Computed values

With r2SCAN, we obtain for ThSiTe in P4/nmm, tetragonal a volume of 27.1 Å³ per atom.
Calculations on the (0001) surface plane of 6R-PbI2 with r2SCAN+rVV10 yield a surface energy of 0.09 J/m².
Calculations on TiMoN2 in P6_3/mmc, hexagonal with r2SCAN yield a density of 7.33 g/cm³, an energy above competing phases of 202 meV/atom, a cohesive energy of 6.01 eV/atom and a states at Fermi level of 0.69 per eV per atom.
Calculations on the point defect H_i in B-type Gd2O3 with r2SCAN yield a change of the cell's net moment with one H atom added of 1 μB.
With PBE, we obtain for the dimer-reconstructed H3CO–Si(O)(O)–O–Si–SH surface (strain: +1%) a strain and crowding energy of 0.36 eV per dimer.
Calculations on Hf3N4 in C2/m, monoclinic with r2SCAN yield an energy of formation of -1.88 eV per atom.
With PBEsol, we obtain for Si: the Si(001) surface with 4 Cl added and 2 Si removed, structure 72a804 an energy from the start of -0.71 eV.
With r2SCAN+rVV10, we obtain for the (112) surface plane of PbSiO4 in I4_1/amd, tetragonal a surface energy of 1.14 J/m².
With r2SCAN, we obtain for the (111) surface of IrPtSi in Pnma a work function of 5.16 eV.
Calculations on BaOs2B2 in I4/mmm, tetragonal with r2SCAN yield an energy of formation of -0.26 eV per atom.
Calculations on alpha-LaB3O6 with r2SCAN yield a net moment of 0.00 μB per atom.
With r2SCAN+rVV10, we obtain for Tl2BiCu3Se4 in P-1, triclinic a volume of 23.8 Å³ per atom.
Calculations on Na2Hf3Pd5 in P4mm with r2SCAN+rVV10 yield a volume of 19.4 Å³ per atom.
With r2SCAN, we obtain for Pd4S in Cmcm, orthorhombic a net moment of 0.00 μB per atom.
Calculations on La2H2Se in P-3m1, trigonal with r2SCAN yield an energy of formation of -1.37 eV per atom.
Calculations on Ru: the Ru(0001) surface with 1 C and 3 O added, structure 2096e6 with PBEsol yield an energy from the start of -0.53 eV.
With HSE06, we obtain for AlPaO4 in I41/a a calculated band gap of 4.59 eV.
Calculations on BaGeSi3O9 in Ama2, orthorhombic with r2SCAN yield an energy of formation of -2.83 eV per atom.
With r2SCAN+rVV10, we obtain for LaPd3Se4 in Pm-3n, cubic an energy of formation of -0.99 eV per atom.
With HSE06, we obtain for rhombohedral LaOF in R-3m a calculated band gap of 5.86 eV.
With PBE, we obtain for CaAl2Si2 in P-3m1, trigonal an energy of formation of -0.30 eV per atom.
Calculations on Tb2HfN2S2 in P2/m, monoclinic with r2SCAN (remark: 4f moments left out) yield a net moment of 0.00 μB per atom.
With HSE06, we obtain for SmCoO3 in Pnma (remark: 4f levels left out) a calculated band gap of 3.03 eV.
Calculations on Hf4Ni5Sn4 in P-43m, cubic with r2SCAN yield an energy of formation of -0.58 eV per atom.